First-principles data

1. Rh-doped Cu: DFT (r2SCAN) dγ_SF/dc 2.22 mJ/m² per at.%, pure-metal stacking-fault energy 51.1 mJ/m², change in crystal volume due to one solute atom 2.98 Å^3